Computed values

Compound	System	Method	Remark	Log10 of the uptake rate on Ru(0001) over that on SiO2 (250 °C)	Log10 of the uptake rate on Ru(0001) over that on SiO2 (400 °C)	Log10 of the uptake rate on Ru(0001) over that on SiO2 (550 °C)
pair of bare Ru(0001) and, as its reference, amorphous SiO₂ with 4.1 OH/nm²	initial uptake of MoCl5 after the inhibitor trimethoxy(propyl)silane (100 Pa; a layer with a one-molecule gap in each cell wherever it stays), precursor partial pressure 10 Pa	transition-state theory on optB88-vdW//r²SCAN+rVV10 (no better than guessing on published processes)	r2SCAN+rVV10 missed its lab check on sticking probabilities; first steps on ideal surfaces, not a film's selectivity; one patch of a glass that a learned potential made; the slab has a lower form; this approach missed its lab check on selectivity; uptake on Ru(0001) may be too high; uptake on SiO2 may be too low	2.3	2.9	1.0